- unpassivated (010)-oriented NiSi (Pnma axes, with b the smallest lattice constant), MoOCl4 adsorbed, 1.13 nm² cell: r²SCAN+rVV10 (remark: the slab has a lower form) closest O···Si contact, O of the molecule to Si of the surface 1.63 Å, closest Cl···Si contact, Cl of the molecule to Si of the surface 2.22 Å, closest Cl···Ni contact, Cl of the molecule to Ni of the surface 2.28 Å, maximum Mo-O bond strain in the molecule on adsorption 15 %, net molecular charge in the adsorbed state (Bader partitioning) -1.97 e
- methylated a-SiO₂ (SiOCH model) with 2.8 Si-CH₃ and 1.4 OH per nm², RuO4 adsorbed on a full inhibitor layer of butanoic acid (bound by nPrCOOH + OH* → C4H7O2* + H2O; 0.7 per nm²), 1.45 nm² cell: r²SCAN+rVV10 (remark: one patch of a glass that a learned potential made; the slab may have a lower form) closest O···Si contact, O of the molecule to Si of the surface 3.13 Å, h(Ru) of the precursor above the uppermost heavy atom of the unperturbed layer -0.8 Å, net molecular charge in the adsorbed state (Bader partitioning) -0.05 e